| Crystal | Case | Functional | Remark | Result |
|---|---|---|---|---|
| monoclinic HfO2(010) between W(110) electrodes | model's only Hf atom bonded to five O in the monoclinic HfO2(010) in a stack | PBEsol on r2SCAN geometries | atoms' shifts narrowly missed their lab check; one small model of the interface; the shift's zero is unsure by a few tenths of an eV; the frozen core made Hf's shifts 21% too large in test molecules | initial-state Hf 4f binding-energy shift (relative to the mean line 3 to 5.5 Å from the metal in the monoclinic HfO2(010)) -0.05 eV |
| TiN(111)–monoclinic HfO₂(001)–TiN(111) sandwich structure | model's only Hf atom bonded to six O and one Ti in the monoclinic HfO2(001) in a stack | PBEsol on r2SCAN geometries | atoms' shifts narrowly missed their lab check; one small model of the interface; the shift's zero is unsure by a few tenths of an eV; the frozen core made Hf's shifts 21% too large in test molecules | initial-state Hf 4f binding-energy shift (relative to the mean line 3 to 5.5 Å from the metal in the monoclinic HfO2(001)) -0.25 eV |
| monoclinic HfO2(001) between Ti3AlC(001) electrodes | model's only Hf atom bonded to five O in the monoclinic HfO2(001) in a stack | PBEsol on r2SCAN geometries | atoms' shifts narrowly missed their lab check; one small model of the interface; the stack's own moments are left out; the shift's zero is unsure by a few tenths of an eV; the frozen core made Hf's shifts 21% too large in test molecules | initial-state Hf 4f binding-energy shift (relative to the mean line 3 to 5.5 Å from the metal in the monoclinic HfO2(001)) -0.52 eV |
| orthorhombic-phase Hf₀.₅Zr₀.₅O₂ with TiN(111) top and bottom electrodes | model's only Hf atom bonded to five O and one Ti in the orthorhombic Hf0.5Zr0.5O2 in a stack | PBEsol on r2SCAN geometries | atoms' shifts narrowly missed their lab check; one small model of the interface; the stack's own moments are left out; the shift's zero is unsure by a few tenths of an eV; the frozen core made Hf's shifts 21% too large in test molecules | initial-state Hf 4f binding-energy shift (relative to the mean line 3 to 5.5 Å from the metal in the orthorhombic Hf0.5Zr0.5O2) -0.18 eV |
| monoclinic HfO2(010) between Mo(110) electrodes | model's only Hf atom bonded to four O and two Mo in the monoclinic HfO2(010) in a stack | PBEsol on r2SCAN geometries | atoms' shifts narrowly missed their lab check; one small model of the interface; the shift's zero is unsure by a few tenths of an eV; the frozen core made Hf's shifts 21% too large in test molecules | initial-state Hf 4f binding-energy shift (relative to the mean line 3 to 5.5 Å from the metal in the monoclinic HfO2(010)) -0.42 eV |